Calculated properties

r2SCAN meta-GGA gives a dilute Cl impurity in eta-N3Ta2 (Pnma) a heat of solution of Cl on N's site of 1.44 eV, a heat of solution of Cl on N's site at saturation of 3.01 eV and a change of volume by one atom of Cl on N's site of 10.0 Å³.